Simulation summary

- Pb4S3Se (Cmmm), +3% biaxial strain in the (001) plane: HSE06 theoretical direct band gap 1.005 eV
- Si3Ge5 (Pmm2), +1.5% biaxial strain in the (100) plane, other dimensions held: LAK theoretical direct band gap 1.102 eV
- ScGe₂SbS₅ (P3m1), (0001)-plane biaxial strain: +2%: PBE+D2 theoretical direct band gap 0.791 eV
- BiOBr (P4/nmm), with the lattice vectors of BiOCl: HSE06@PBE theoretical direct band gap 3.321 eV; vs experimental value: unstrained BiOBr (P4/nmm): smallest direct gap = 3.0 eV (293 K, optical absorption)
- Ba2NF (P-3m1), +4.5% biaxial strain in the (0001) plane: GW (G0W0 from PBE) theoretical direct band gap 2.138 eV
- zinc-blende SiGe (F4̄3m): B3LYP theoretical direct band gap 2.967 eV
- HfO₂, free-standing 2D crystal, -1.2% in-plane biaxial strain: HSEsol theoretical direct band gap 6.707 eV
- Ga₂PAs (Pmn2₁), (001)-plane biaxial strain: +1%: HSE06@PBE theoretical direct band gap 1.774 eV; vs experimental value: GaP0.5As0.5 (alloy, F-43m): smallest direct gap = 2.04 eV (polycrystal, 1e+17 carriers per cm³, 300 K, electroreflectance)